Computed values

amorphous HfO2 with 6.7 OH/nm², reaction [CHO2]* + HfCl4 → Cl* + [CHO2]HfCl3* at a full inhibitor layer of HCOOH (bound by HCOOH + OH* → CHO2* + H2O; 6.7 per nm²), in-plane cell area 1.19 nm² | r2SCAN+rVV10 (remark: not checked against measurements; in the adsorbed product the ligand only bridges to the surface; one patch of a glass that a learned potential made) | reaction energy to the adsorbed products, relative to the separated reactants: -1.31 eV
pristine (100) surface of TiN, reaction C5H9O2* → C4H9* + CO2 at a full inhibitor layer of pivalic acid (bound by tBuCOOH → C5H9O2* + ½ H2; 3.9 per nm²), in-plane cell area 1.78 nm² | optB88-vdW//r2SCAN+rVV10 (remark: r2SCAN+rVV10 missed its lab check on layers' densities and losses; the path was followed in a higher electronic state) | ΔE_r (products adsorbed on the surface): 2.43 eV | byproduct desorption energy, E_des: 0.24 eV